[r2SCAN] Sr2Cu3AgSn4 in No. 115: lightness (L*) = 74, a* value = 15, CIELAB b* = 9, CIELAB chroma = 18
[r2SCAN+rVV10] CsKGeSeS2 in No. 12: effective hole mass parallel to b = 1.7 m_0, hole effective mass perpendicular to the ab plane = 1.7 m_0, mh* along a = 9.3 m_0
[r2SCAN] Gd2Co2Br in No. 187: magnetic moment on the gadolinium atom = 7.30 Bohr magnetons
[r2SCAN] ferroelectric lithium metaniobate: conduction-band effective mass = 1.60 m_0
[r2SCAN] TaRhGa in No. 189: ΔEf = -0.57 eV/atom
[r2SCAN with spin–orbit coupling] Li2SrPbCl6 in No. 146: valence-band spin splitting = 26 meV, spin-orbit-induced spin splitting in the conduction band = 65 meV, spin-splitting strength α in the conduction band = 0.37 eV Å
[r2SCAN] Sc2MgZn16 in No. 160: lightness (L*) = 82, a* value = 0.00, CIELAB b* = -4, CIELAB chroma = 4
[r2SCAN+rVV10 shifted to the HSE06 gap] SnGe3Se4 in No. 6: calculated optical absorption onset relative to Eg = 0.38 eV, direct absorption onset at α = 10 μm⁻¹ = 2.08 eV, optical absorption coefficient for vertical transitions at a wavelength of 589 nm = 12 per μm, limiting efficiency of a 0.5-micrometre-thick solar cell based on the direct absorption spectrum = 22.5 %
[r2SCAN+rVV10] Ca2Y3Te6 in No. 12: ρλ figure of merit along the worst transport axis = 48.5 ×10⁻¹⁶ Ω m²
[r2SCAN+rVV10] C4H16I4N2O2Sn in No. 14: effective hole mass parallel to b = 0.16 m_0, effective mass of holes at 5° to the c-axis = 0.17 m_0, hole effective mass at 5° from the normal to the bc plane = 0.78 m_0
[r2SCAN] ZrTi2Ni2Pd2As4 in No. 6: average Bader volume per Zr atom = 13.3 Å^3, average Bader volume per Ti atom = 10.6 Å^3, average Bader volume per Ni atom = 12.8 Å^3, average Bader volume per Pd atom = 18.4 Å^3, average Bader volume per As atom = 20.3 Å^3
[r2SCAN+rVV10] (NH4)2H2P2O6 in No. 56: calculated energy band gap = 5.68 eV